[DFT-r2SCAN] amorphous In-Zn oxide (In:Zn = 1:2), Zn atom (bonded to 4 O at 1.97 to 2.07 Å), defect-free, quenched sample 4 (remark: such values missed their lab check; a learned potential made the glass): ⁶⁷Zn quadrupole coupling constant (C_Q) = 25.5 MHz, quadrupolar asymmetry = 0.42